Computed values

With LAK on r2SCAN geometries, we obtain for an O atom (neighbours In at 2.15 Å (which has 5 O), In at 2.16 Å (6 O), In at 2.31 Å (6 O), In at 2.37 Å (5 O); 2.53 Å from the defect) at interstitial H (charge -1; as H on metal; nearest metals In at 1.9 Å, In at 2.0 Å, In at 2.9 Å, In at 3.0 Å and In at 3.2 Å) in amorphous In2O3 (remark: such values missed their lab check; a learned potential made the glass; usually not the lowest form at this charge) a quadrupole coupling C_Q of ¹⁷O of 2.89 MHz and a field-gradient asymmetry η of 0.26.
Calculations on an MFM capacitor at V = 0 (film: Pca21 Hf0.5Zr0.5O2 (001), both electrodes: Mo (110)) (8 cation planes thick, ordered alloy, bcc Mo strained to fit the film, abrupt single-domain model, polarization counted from cubic fluorite, with La in place of all the outermost cations and 1/2 O removed for each outermost cation at its top interface, polarized toward the top interface) with r2SCAN+rVV10 (remark: not checked against measurements) yield an out-of-plane electric field in the film (negative if it opposes the polarization) of -0.5 MV/cm.
Calculations on Y on Ge's site in rutile GeO2 in P42/mnm (charge -1, no free-carrier scattering, 1e20 defects/cm³) with PBEsol (partly with r2SCAN force constants) + T-matrix and Boltzmann transport (remark: the same calculation in r2SCAN missed its lab check on dopants that give free carriers; the defect's scattering is probably a little low; rough, as an atom is too loosely held to be harmonic) yield a mean phonon-defect scattering rate from the force-constant change alone (1.5 THz) of 1.5 ns⁻¹, a mean phonon-defect scattering rate from the force-constant change alone (2 THz) of 3.0 ns⁻¹, a mean phonon-defect scattering rate from the force-constant change alone (3 THz) of 13 ns⁻¹, a mean phonon-defect scattering rate from the force-constant change alone (4 THz) of 81 ns⁻¹, a mean phonon-defect scattering rate from the force-constant change alone (6 THz) of 110 ns⁻¹ and a mean phonon-defect scattering rate from the force-constant change alone (8 THz) of 130 ns⁻¹.
Calculations on the isolated neutral Se–Ir diatomic system (lowest electronic state found, relative to the separate atoms) with scalar-relativistic CCSD(T) (remark: not checked against measurements; lacks spin-orbit coupling, which matters here) yield an interaction energy (1.8 Å apart) of -0.362 eV and an interaction energy (2 Å apart) of -3.063 eV.
With r2SCAN+rVV10, we obtain for adsorbed BI3 on bare Cu(111) (coverage 1.14 per nm², intact) (remark: at best metastable, as a reacted form is lower in r2SCAN+rVV10) a deformation energy of the surface of 0.05 eV, a deformation energy of the adsorbate of 2.14 eV, an interaction energy of the deformed adsorbate and surface of -4.62 eV, a nonlocal dispersion term of the adsorption energy of -0.78 eV, a zero-point energy change on adsorption of -0.03 eV and a highest harmonic wavenumber of the adsorbate of 430 cm-1.
Calculations on the reaction O-H* + SiMe3(NMe2) → O-SiMe3* + HNMe2 (first ligand exchange) on amorphous Al2O3 with 7.2×10¹⁴ OH/cm² (1.11 nm² cell) with r2SCAN+rVV10 (remark: one patch of a glass that a learned potential made) yield a length of the new Si-O bond in the product of 1.68 Å.
Calculations on RhCp(CO)2 adsorbed on Rh(211) with rev-vdW-DF2 (remark: this method missed its lab check on binding energies; a bond is so stretched that an adsorbate may be little more than its pieces) yield a harmonic free energy of adsorption at 10 Pa (200 °C) of -3.42 eV, a harmonic free energy of adsorption at 10 Pa (300 °C) of -3.12 eV and a harmonic free energy of adsorption at 10 Pa (400 °C) of -2.82 eV.
Calculations on antipolar Hf0.5Zr0.5O2 (orthorhombic, Pbca, No. 61) with cation-site occupancies of 6.25% Al and 3.12% Si and a compensating O-site vacancy fraction of 1.56% (stress-free, one quasi-random Zr15Hf14Al2SiO63 cell) with r2SCAN+rVV10 yield an effective coordination number of Si of 4.0, a mean bond length of Si of 1.661 Å, an effective coordination number of O of 3.2 and a mean bond length of O of 2.090 Å.
With HSE06, we obtain for V_O with 2 added F near the a-Al2O3/a-InGaZn4O7 interface (1.9 Å into the amorphous Al2O3 from interface 1) (remark: one site in one model; the glass itself may hold the carrier; this method missed its lab check) a transition level above valence band of amorphous InGaZn4O7 (+2/+1) of 0.53 eV and a transition level above valence band of amorphous InGaZn4O7 (+1/0) of 0.53 eV.
Calculations on the gas-phase dissociative electron attachment e⁻ + TaCl2(NMe2) → TaCl2⁻ + NMe2 with B2GP-PLYP-D3(BJ)//ωB97X-D3(BJ) (remark: not checked against measurements; a ground state's spin is unsure) yield a thermochemical threshold energy at 0 K of 2.61 eV.
With HSE06//r2SCAN+rVV10, we obtain for fluorinated monoclinic HfO2(001), with 7.6 bridging F per nm² (remark: one of several forms of this termination; the surface is metastable, as it has a lower form; a thin slab's edges, which may be those of its other face) a valence band maximum relative to the vacuum level of -8.86 eV and a conduction band minimum relative to the vacuum level of -2.90 eV.
With harmonic transition-state theory on rev-vdW-DF2, we obtain for CHOH* dissociation to COH* + H* over ε-TaN(10-11) with N termination (remark: this method missed its lab check on barriers) a log10 of the forward rate constant in s⁻¹ (200 °C) of 7.1, a log10 of the forward rate constant in s⁻¹ (300 °C) of 8.3, a log10 of the forward rate constant in s⁻¹ (400 °C) of 9.1 and a log10 of the backward rate constant in s⁻¹ (300 °C, per site at unit coverages) of 3.5.
With PBE0-D3(BJ)//ωB97X-D3(BJ), we obtain for the gas-phase ion-pair formation e⁻ + GeMe3(NMe2) → GeMe2(NMe2)⁺ + CH3⁻ + e⁻ (remark: not checked against measurements) a thermochemical threshold energy at 0 K of 8.95 eV.
Calculations on gaseous SiH2(NHtBu)2⁺ (doublet, cation of: bis(tert-butylamino)silane (BTBAS)) with ωB97X-D3(BJ) yield a N-Si-N angle of 106 degrees.
With HSE06, we obtain for free-standing 2H-WS2 monolayer with Al at the W site (remark: not checked against measurements) a formation energy when neutral (from fcc Al and bcc W) of 3.28 eV.
Calculations on the gas-phase abstraction pathway from TiI4 + CH3 to TiI3 + CH3I with transition-state theory with Eckart tunneling on ωB97M-V//ωB97X-D3(BJ) (remark: not checked against measurements) yield a log10 of the rate constant in cm³ molecule⁻¹ s⁻¹ (100 °C, high-pressure limit) of -16.4, a log10 of the rate constant in cm³ molecule⁻¹ s⁻¹ (200 °C, high-pressure limit) of -15.6, a log10 of the rate constant in cm³ molecule⁻¹ s⁻¹ (300 °C, high-pressure limit) of -15.0 and a log10 of the rate constant in cm³ molecule⁻¹ s⁻¹ (400 °C, high-pressure limit) of -14.6.
With HSE06, we obtain for oxygen on the phosphorus site (OP) in InP (indium phosphide) (in its lowest form at each charge) a relaxation volume (charge +1, Fermi level at the valence band top) of -19.7 Å³, a relaxation volume (charge +1, Fermi level at the conduction band bottom) of -5.5 Å³, a slope of the formation energy with tensile biaxial strain in the (001) plane (charge +1, Fermi level at the valence band top) of 79 meV/% and a slope of the formation energy with tensile strain under uniaxial stress along [110] (charge +1, Fermi level at the valence band top) of 39 meV/%.
With binary-encounter-Bethe (BEB) theory on Hartree-Fock orbitals with an ωB97M-V threshold, we obtain for gaseous GeH2(py) (name: dihydrido(pyridine)germanium) (remark: not checked against measurements) a peak total electron-impact ionization cross section of 16.6 Å² and an electron energy at the peak of the ionization cross section of 67 eV.
With r2SCAN, we obtain for O vacancy near the amorphous ZrO2/amorphous Al2O3 interface (4.1 Å into the amorphous ZrO2 from interface 2, at a site bonded to 3 Zr, Fermi level at the VBM of amorphous ZrO2, against O2 molecules) (remark: one site in one model; not converged with the cell's size; not checked against measurements) a formation energy (charge +1) of 2.16 eV and a formation energy (charge 0) of 5.70 eV.
Calculations on wurtzite Al0.83Sc0.17N with Y on 12.5% of the cation sites (stress-free, one quasi-random Al34Sc8Y6N48 cell, uniform polarization reversal through the layered hexagonal structure) with HSE06 on r2SCAN+rVV10 geometries yield a calculated band gap (at the transition state) of 2.91 eV.
Calculations on the reaction CH3CCH2* → CH3* + CH2C* on N/Ti-terminated TiN(100) with RPBE//rev-vdW-DF2 (remark: not checked against measurements) yield a reaction energy (each species adsorbed separately) of 0.99 eV.
Calculations on an O atom (bonded to 3 Ga; 2.53 Å from the defect) at interstitial H (charge +1; as a hydroxyl; nearest metals Ga at 2.3 Å, Ga at 2.3 Å, Ga at 2.8 Å, Ga at 2.8 Å and Ga at 3.2 Å) in amorphous Ga2O3 with r2SCAN (remark: not checked against measurements; a learned potential made the glass; without the cell's charged background, about 0.2 eV higher per unit of positive charge; with the core hole its sign may differ) yield an initial-state O 1s binding-energy shift (relative to its element's mean in the defect-free film) of 0.82 eV and an initial-state O 1s binding-energy shift (relative to the same atom without the defect) of 0.30 eV.
Calculations on an H atom (neighbours In at 1.68 Å (which has 3 O); nearest O at 2.36 and 2.58 Å) at an O vacancy holding one H (charge 0; as H on metal; the missing O was bonded to 2 In and 1 Zn; nearest metals In at 1.9 Å, In at 2.3 Å, Zn at 2.4 Å, In at 3.2 Å and Zn at 3.3 Å) in underdense amorphous InGaZnO4 of density 5.53 g/cm³ with r2SCAN (remark: not checked against measurements; a learned potential made the glass; this form is never the stable one in HSE06) yield an isotropic ¹H hyperfine coupling of 74.8 MHz, a principal ¹H hyperfine value (smallest in size) of 73.5 MHz, a principal ¹H hyperfine value (middle in size) of 73.6 MHz and a principal ¹H hyperfine value (largest in size) of 77.3 MHz.
Calculations on wurtzite GaN with Sc on 8.33% of the cation sites ((0001) film at +1% biaxial strain, one quasi-random Ga44Sc4N48 cell) with r2SCAN (remark: not checked against measurements) yield a longitudinal sound speed along c at open circuit of 7.70 km/s.